First-principles data

| formula | symmetry | case | theory | remark | result |
|---|---|---|---|---|---|
| a shorted capacitor of wurtzite GaN (0001) between V-ended VN(111) electrodes | - | 8 cation planes thick, rock-salt VN strained to fit the film, single domain | RPBE on r2SCAN+rVV10 geometries | not checked against measurements; an interface reacted; carriers spilled into the film in r2SCAN+rVV10, so barriers and fields reflect a pinned band edge, not the interface | electric field across the film thickness (negative when opposing the polarisation) 11.2 MV/cm |
| grain boundary diffusion of C in bcc Ta along the Σ3(111)[1-10] symmetric tilt boundary | - | - | DFT-r2SCAN | this method missed its lab check | energy of C in the substitutional position above its ground-state configuration there 0.52 eV; excess energy of C on an interstitial site over the most favorable C configuration there 0.00 eV |
| hydroxylated α-cristobalite SiO2(101) (single silanols, 4.9 OH/nm²) | - | band of the umbrella of CH3 bonded to C (3 modes per cell) at the reacting site after the step O-HfCl3* + tBuOH → O-HfCl2(OtBu)* + HCl (earlier: HfCl4 binds at O-H and loses Cl as HCl), 1.6 nm² per periodic cell | rev-vdW-DF2 | such values missed their lab check in r2SCAN+rVV10; the product may have lower forms | intensity-weighted band center in the harmonic approximation 1355 cm^-1 |
| Mo atom dissolved interstitially in amorphous Y2Si2O7 | - | q = +2, cell-to-cell mean | DFT-r2SCAN | not checked against measurements; a learned potential made the glass; a lower path may be missing | migration energy barrier to a distance of 10 Å, referenced to the lowest site 3.41 eV |
| zinc-blende ZnSe | F-43m | Li on Zn's site next to a vacancy of Se, charge +1, atom: Se with 3 Zn at 2.41 to 2.43 Å and 1 Li at 2.42 Å, 2.4 Å from the defect | DFT-r2SCAN | - | ground-state partial charge on selenium from Bader analysis -0.93 e; shift in the QTAIM atomic charge of Se from its value in the defect-free crystal -0.13 e |
| Si0.5Ge0.5(100)-2×1 capped with one F per dimer atom | - | etch step F(g) → F (on the site's own Ge), with the surface's Ge-Si and Ge-F parted, and Si-F formed (the first reaction of F• near the Ge-Si back bond of (*Si)GeF3; once the site has reacted with 2 F2), at a site where one Ge atom starts bonded to F at 1.70, F at 1.75, F at 1.75, F at 2.28, Si at 2.37 Å, 1.22 nm² cell | r2SCAN+rVV10 | one random arrangement of the alloy | ΔZPE of reaction (separated reactants → product) 0.06 eV |
| Ca-doped t-HfO2 (P42/nmc) with 3.12% cation substitution, 1.56% charge-compensating and 3.12% uncompensated O vacancies per O site | - | fully relaxed, single Hf31CaO61 SQS | DFT-PBEsol | the same calculation in r2SCAN+rVV10 missed its lab check; the tetragonal cell is distorted, and is tetragonal only on average | energy difference from the polar Pca2_1 phase, E − E(Pca2_1) 44.8 meV per formula unit |
| a Si dangling bond (backed by three O) near the interface of SiO2 on Si(001) | - | 3.1 Å into the amorphous SiO2 from interface 1, total charge 0, reaction: Si-H + H2O → Si-OH + H2 | HISS + transition-state theory with a kT/h prefactor | one path at one site in one model; not checked against measurements | log10 of the ZPE-corrected forward rate constant in s⁻¹ at 125 °C -9.0; log10 of the ZPE-corrected forward rate constant in s⁻¹ at 400 °C 0.2; base-10 logarithm of the reverse rate constant (s⁻¹) including zero-point energy at 125 °C -20.8; base-10 logarithm of the reverse rate constant (s⁻¹) including zero-point energy at 400 °C -6.8 |
| SiO2/4H-SiC(11-20) | - | O vacancy with added H (charge +1; 0.7 Å into the amorphous SiO2 from the interface; nearest its centre are H at 1.2 Å, O at 1.3 Å and Si at 1.6 Å) in a stack | PBEsol on HSE06 geometries | atoms' shifts narrowly missed their lab check; one small model of the interface; the passivant doesn't stay bonded at the defect | initial-state shift in the 1s binding energy of one carbon atom caused by the defect centered 2.9 Å away 0.74 eV; initial-state shift in the 2p binding energy of one silicon atom caused by the defect centered 3.0 Å away 0.66 eV; initial-state shift in the 1s binding energy of one carbon atom caused by the defect centered 3.0 Å away 0.53 eV; initial-state shift in the 2p binding energy of one silicon atom caused by the defect centered 3.2 Å away 0.52 eV; initial-state shift in the 1s binding energy of one carbon atom caused by the defect centered 3.2 Å away 0.74 eV; initial-state shift in the 2p binding energy of one silicon atom caused by the defect centered 3.4 Å away 0.76 eV |
| gaseous VO(OH)2 | - | name: dihydroxooxovanadium | binary-encounter-Bethe (BEB) theory on G0W0 levels//ωB97X-D3(BJ) | not checked against measurements | total EI cross section (10 eV) 0.0199 Å²; total EI cross section (12 eV) 0.0905 Å²; total EI cross section (15 eV) 0.939 Å²; total EI cross section (20 eV) 2.76 Å²; total EI cross section (30 eV) 5.43 Å²; total EI cross section (50 eV) 8.02 Å² |
| Ti(cyclo[CCHCHCHCH])Cp adsorbed on Si/Ti-terminated C54-TiSi2(131) (axes a < b < c) | - | - | rev-vdW-DF2 | this method missed its lab check; an adsorbate's ring lies on the surface, and has nearly left its metal | E_form (ref. Ti(s), CH4(g), H2(g)) 7.67 eV |
| solid Fe(C5H4F)2 (C5H4F has SMILES Fc1cc[cH-]c1) | - | crystalline molecular solid, P21/c symmetry, primitive-cell Z = 4 | r2SCAN+rVV10//rev-vdW-DF2 | the same calculation in rev-vdW-DF2 missed its lab check on differences between like compounds; melting and decomposition are ignored | log10 of the vapor pressure in Pa at 0 °C -2.2; log10 of the vapor pressure in Pa at 25 °C -0.7; log10 of the vapor pressure in Pa at 50 °C 0.5; log10 of the vapor pressure in Pa at 100 °C 2.5; sublimation point at 1 Torr 362 K |
| Au | Fm-3m | F–vacancy complex, F neighboring 12 Au, incl. vacancy formation, μ_F from HF with H2 as product | RPBE on rescaled r2SCAN geometries | not checked against measurements | solution energy E_sol excluding zero-point energy 1.97 eV |
| atomic O adsorbed as a layer on the Si- and Ti-terminated (0001) face of Ti5Si3 | - | 4.2 O atoms per nm² | r2SCAN+rVV10 on rescaled rev-vdW-DF2 geometries | the same calculation in rev-vdW-DF2 missed its lab check on pure metals; the slab may have a lower magnetic state | average O adsorption energy referenced to gaseous H2O less H2, negative if exothermic -2.28 eV |
| oxygen interstitial (O_i) in a-InGaZnO4 quenched at a rate of 3 K/ps | - | averaged over sites | HISS | a learned potential made the glass; not checked against measurements; it may sooner change its charge at most sites; a lower hop is often missed | lowest single-hop barrier (charge 0, the O-O bond passes to another pair of O) 1.64 eV |
| Zn_W in a-WSi2 | - | averaged over sites | PBEsol on r2SCAN geometries | not checked against measurements; a learned potential made the glass; sites were chosen for an easy hop of the host's atom | barrier to jump into a neighbouring W vacancy 0.64 eV |